hydroxylated α-Al$_{2}$O$_{3}$(0001) slab carrying 15.3 bridging OH groups per square nanometer of surface, O atom (in C2H6AlO; bonded to C and Al; accepting an H bond from O) of the adsorbed product of the step O-AlMe2* + H2O2 → O-AlMe(OMe)* + H2O (earlier: AlMe3 monomer binds at O-H and loses Me as CH4), adsorbate coverage of 0.73 per nm² | r²SCAN on r²SCAN+rVV10 geometries (remark: the product may have lower forms) | atoms-in-molecules (AIM) charge on O in the ground state -1.37 e | Bader charge of O with the core hole (hole charge included) -0.77 e | adsorbate Bader electron gain in the core-hole state (overstates charge transfer) 0.12
m-hafnium dioxide, defect pair of Hf-site Al and Hf-site Lu, charge state -2 | r2SCAN meta-GGA | partial charge q from Bader analysis of one O atom 3.1 Å away from the defect center, the lower in signed value of 2 types there -1.43 e | O QTAIM charge (single atom, 3.1 Å from the defect centre, higher-valued of 2 site types there) -1.32 e | net atomic charge from Bader analysis for one O atom 3.3 Å from the center of the defect -1.31 e | net atomic charge from Bader analysis for one O atom 3.5 Å from the center of the defect -1.43 e | net atomic charge from Bader analysis for one O atom 3.8 Å from the center of the defect -1.37 e | net atomic charge from Bader analysis for one O atom 3.9 Å from the center of the defect -1.41 e